First-principles data

| crystal | symmetry | case | functional | cell volume per atom [Å³/atom] |
|---|---|---|---|---|
| SbNO2F6 | Cmmm | at p = 8 GPa | PET-OMat-S+D3(BJ) (machine-learned potential) | 11.4 |
| Ni3Pd3Fe2 | Pmmm | - | EAM (force field) | 12.8 |